Computed values

Sc/W co-doped orthorhombic Pbcn HfO2 with 6.25% Sc and 3.12% W on the cation sites, zero stress, one Hf29Sc2WO64 special quasirandom structure (SQS) | r²SCAN+rVV10 | Bader charge of Sc (average) 2.15 e | Bader charge of Hf (average) 2.74 e | Bader charge of W (average) 3.18 e | Bader charge of O (average) -1.36 e
tetragonal polymorph of Hf0.5Zr0.5O2 (P42/nmc) with 12.5% of its cation sites taken by Sc and 6.25% by W, zero stress, one Hf13Zr13Sc4W2O64 special quasirandom structure (SQS) | r²SCAN+rVV10 (remark: the tetragonal cell is distorted, and is tetragonal only on average) | Bader charge of Sc (average) 2.13 e | Bader charge of Hf (average) 2.73 e | Bader charge of Zr (average) 2.70 e | Bader charge of W (average) 3.14 e | Bader charge of O (average) -1.33 e